First-principles data

Si substituting for Al complexed with Mg substituting for Al in 2H-aluminium nitride (charge +1, spin 1/2, about C1 symmetry, nucleus: Al with 4 N at 1.86 to 1.91 Å, 1.9 Å from the atom with the most spin) was studied in PBEsol on HSE06 geometries (remark: the isotropic part lacks core polarization), where its isotropic hyperfine parameter a for ²⁷Al equals -15.9 MHz and its ²⁷Al dipolar hyperfine coupling b (A∥ = a_iso + 2b) equals 0.72 MHz.